Ca(SCN)Cl (Pnma, #62)
functional: r2SCAN+rVV10
magnetic moment per atom: 0.00 μ_B/atom

α-CrO2H (R-3m, #166)
functional: r2SCAN+U
magnetic moment per atom: 0.00 μ_B/atom

CsAsF6 (R-3)
functional: DFT-r2SCAN
magnetic moment per atom: 0.00 μ_B/atom

D024 HfPt3 (P63/mmc, #194)
functional: DFT-r2SCAN
magnetic moment per atom: 0.00 μ_B/atom

Na2ZnSe2 (Cmc21, #36)
functional: r2SCAN+rVV10
magnetic moment per atom: 0.00 μ_B/atom

ordered SbBr1.5Cl1.5 (R3, #146)
functional: PBE+D3
magnetic moment per atom: 0.00 μ_B/atom

Rb2SrHgSb2 (Pmc21)
functional: r2SCAN+rVV10
magnetic moment per atom: 0.00 μ_B/atom

SrNiPbSn (Cmcm, #63)
functional: DFT-PBE
magnetic moment per atom: 0.00 μ_B/atom